Simulation summary

Within r2SCAN-D4//ωB97X-D3(BJ), the gas-phase dissociative electron attachment e⁻ + CuCp(CNMe) → CuCp + CNMe⁻ (as loosely held pieces) (CNMe: methyl isocyanide) (remark: not checked against measurements) is found to have a reaction threshold energy from thermochemistry at 0 K of 2.80 eV.
H loss from CH$_2$N* to give HCN* and H* on the N-terminated (10$\bar{1}$1) facet of epsilon-TaN was studied in optB88-vdW//rev-vdW-DF2 (remark: the same calculation in rev-vdW-DF2 missed its lab check), where its activation energy from the adsorbed reactant equals 0.60 eV.
MoCl5 adsorbed on a full inhibitor layer of 3-hexyne (bound by hexyne → C6H9* + ½ H2; 3.0 per nm²) on bare Pt(111) (1.67 nm² cell, gas at 10 Pa) was studied in transition-state theory on r2SCAN+rVV10 (remark: not checked against measurements; each molecule is taken to wait as the bound ion; the adsorbed precursor is ionized, so this holds only at about one per cell; with estimated vibrations), where its log10(θ) at adsorption-desorption equilibrium for the intact molecule, 400 °C, reactions ignored equals -1.2.
Within r2SCAN+rVV10, Li/GaS monolayer with one upper-face S monovacancy (one Li atom, no substrate) (where the adatom comes to rest after approaching the upper face) (remark: this method missed its lab check) is found to have a z coordinate relative to the sheet's mid-plane of 3.59 Å.
gaseous Sn(tBu)(NMe2) (name: (tert-butyl)(dimethylamido)tin) was studied in ωB97M-V without VV10//ωB97X-D3(BJ) (remark: not checked against measurements), where its electronic contribution to the mean static polarizability equals 20.2 Å3.
The reaction Si-O + H2O → Si-OH + H-O of one molecule with one Si-O bond in amorphous silicon oxycarbide with 9% C and no H (modelled as Si42C10O64) (at one 1.63 Å bond picked as typical, with the attacked Si bonded to 3 O and 1 C, and the leaving O to 2 Si at an angle of 139° to the bond) was studied in r2SCAN+rVV10 (remark: this method missed its lab check on reaction energies; the glass is a bond-switching model; other bonds change too), where its reaction energy ΔE referenced to the isolated molecule and the bare glass, negative if favorable equals 0.34 eV.
the Mo$_3$Si(110) slab with one Sn atom substituted at the Mo site 4.1 Å below its Si-terminated surface was studied in RPBE on rescaled rev-vdW-DF2 geometries (remark: the same calculation in rev-vdW-DF2 missed its lab check on pure metals), where its substitution energy referenced to solid α-Sn and solid Mo equals 2.91 eV.
an isolated pair of neutral Cs and Os atoms (lowest electronic state found, positive if the Os end is positive) was studied in scalar-relativistic r2SCAN, where its μ(R = 1.5 Å) equals -0.49 D, its μ(R = 1.6 Å) equals -0.13 D, its μ(R = 1.8 Å) equals -1.05 D, its μ(R = 2 Å) equals -2.42 D, its μ(R = 2.2 Å) equals -5.45 D and its μ(R = 2.4 Å) equals -6.33 D.